DFT results

At the MACE-MPA-0 (machine-learned potential) level, Ba2ZnSeO6 [Fm-3m] shows a K0 of 106 GPa.